Simulation summary

| compound | space group | system | experiment | theory | remark | result |
|---|---|---|---|---|---|---|
| tetragonal K₅BaSrSb₃ | I-4m2, #119 | - | - | PBEsol | - | formation energy -0.6 eV per atom |
| tetragonal CaPd₂Ge₂ | I4/mmm, #139 | (100)-oriented surface, 4.4-Å-thick slab | - | r2SCAN | - | work function 4.1 eV |
| MnP-type MoAs | Pnma | (010) surface, 10.1 Å film | - | PBE | - | work function 4.3 eV |
| orthorhombic Ta₂NbC₃ | Immm, #71 | (001)-oriented surface, 4.8-Å-thick slab | - | RPBE | - | density of states within about 0.2 eV of the Fermi level 0.630 states/eV per atom |
| rhombohedral BiSbTe₃ | R3m, #160 | free-standing 2D crystal, 2-layer slab | - | r²SCAN+D4 | doubtful | ionization potential 5.0 eV |
| orthorhombic Cs₃BrI₂ | Cmmm, #65 | (100)-oriented surface, 9.4-Å-thick slab | - | PBEsol | - | ionization potential 4.8 eV |
| β-gallium(II) selenide | - | free-standing 2D crystal, 4-layer slab | GaSe (phase not stated): electron affinity = 3.35 eV | PBE+D4 | - | electron affinity 4.0 eV |
| rhombohedral Cd₂NF | R-3m, #166 | (11-20)-oriented surface, 6.9-Å-thick slab | - | AM05 | doubtful | density of states within about 0.2 eV of the Fermi level 0.209 states/eV per atom |
| tetragonal CoNiAl₂ | P4/mmm, #123 | - | - | PBE | - | formation energy -0.6 eV per atom |
| tetragonal ZrSnO₄ | I4₁/a, #88 | - | - | r²SCAN+D3(BJ) | - | volume 11 Å³ per atom |
| monoclinic Zr₂NiP | P2₁/m, #11 | - | - | LDA | doubtful: it includes the strain energy of another functional's geometry | formation energy -1.1 eV per atom |
| trigonal Ge₃SSeTe | P3m1, #156 | (11-20)-oriented surface, 4.0-Å-thick slab | - | HSE06 | - | calculated smallest direct gap 1.564 eV |
| trigonal Sn₃Ge₃Si₂ | P3m1, #156 | - | - | PBE | - | lattice constant a 4.252 Å; lattice constant c 13.98 Å |
| Ni3Al5 | P4/mmm | - | - | PBEsol | - | density of states within about 0.4 eV of the Fermi level 0.312 states/eV per atom; shear modulus (Hill average) 54.08 GPa; Young's modulus (Hill average) 143.9 GPa; elastic constant C11 226.2 GPa; elastic constant C12 71.57 GPa; elastic constant C13 131.2 GPa |
| LaCuOSe | P4/nmm | As substituting for Se, 1 in 8 | - | PET-OMat-S (machine-learned potential) | - | substitution energy 1.0 eV |
| rhombohedral MgZnSn₂O₆ | R3, #146 | V(Sn)⁰ (site 1 of 2), 40 atoms per supercell, pure elements as reference | - | r2SCAN | - | formation energy 10.7 eV |